GGA-PBEsol run on TiWGe2Si2 (C2) finished: smallest interatomic separation = 2.510 Å
r²SCAN run on Ti2GeSi3(100) (C2), 4.2 Å thick finished: density of states within about 0.2 eV of the Fermi energy = 0.521 states/eV per atom
GGA-PBE run on Cd2SeTe (R3m), I_Se, substituted fraction x = 1/7 finished: substitution energy E_sub = 0.67 eV
GGA-PBEsol run on YGaO3 (R3c) finished: harmonic average of the effective mass of holes over crystal directions = 2.412 m_e, VRH shear modulus G = 68.68 GPa, Young's modulus (Voigt–Reuss–Hill average) = 178.1 GPa, largest normal-mode wavenumber at the simulation cell's Brillouin-zone center = 666.6 cm^-1, ΔH_mix relative to Y2O3 (R-3c) and Ga2O3 (R-3c) = 3.455 meV atom⁻¹, isotropic Poisson ratio (VRH) = 0.296